{"formula": "Sn2SiSe3S", "sg": "Cm, monoclinic", "case": "Cm ordered phase, 39% dissimilar pairs", "xc": "LDA", "remark": "doubtful: it includes the strain energy of another functional's geometry", "ΔHf [eV atom⁻¹]": -0.4}
{"formula": "LiSrSeF", "sg": "P4/nmm, tetragonal", "xc": "PBEsol", "ΔHf [eV atom⁻¹]": -2.5}
{"formula": "Al2Zr5C3", "sg": "R-3m, rhombohedral", "xc": "PBEsol", "ΔHf [eV atom⁻¹]": -0.8}
{"formula": "delta-AlK3F6", "case": "starting from the Fm-3m structure", "xc": "PET-MAD-S 1.6+D3(BJ) (machine-learned potential)", "ΔHf [eV atom⁻¹]": -3.5, "experiment": "AlK3F6 (tetragonal, I41/a): formation enthalpy -3326.3 kJ/mol (298 K)"}
{"formula": "AuRuY", "sg": "Imma, orthorhombic", "xc": "SCAN", "remark": "doubtful: it includes the strain energy of another functional's geometry", "ΔHf [eV atom⁻¹]": -0.6}
{"formula": "CuSc3SiSe7", "sg": "P6_3, hexagonal", "xc": "PET-MAD-S 1.6+D3(BJ) (machine-learned potential)", "ΔHf [eV atom⁻¹]": -1.3}
{"formula": "NiV", "sg": "P4/nmm, tetragonal", "xc": "PET-OMat-S (machine-learned potential)", "ΔHf [eV atom⁻¹]": -0.2}
{"formula": "Al5In2P6As", "sg": "R3m, rhombohedral", "xc": "r2SCAN", "ΔHf [eV atom⁻¹]": -0.6}